DFT results

compound & symmetry & method & remark & K0 [GPa] \\
\hline
Ir2Si & Fm-3m & HSE06 & - & 283 \\
Au2NiIn & I-4m2 & SevenNet-0 (machine-learned potential) & - & 114 \\
YZrSnC & P-3m1 & PBEsol & - & 107 \\
VPd2Cu & P4/mmm & PBEsol & - & 200 \\
BeCd3SeTe3 & Amm2 & MACE-MPA-0 (machine-learned potential) & - & 43 \\
RbMg4P2Bi & P4/mmm & PET-OMat-S (machine-learned potential) & - & 25 \\
NbV3O10 & Pm & MACE-MPA-0+D3(BJ) (machine-learned potential) & - & 80 \\
SrCa3Hg8 & Cm & r²SCAN & doubtful & 44 \\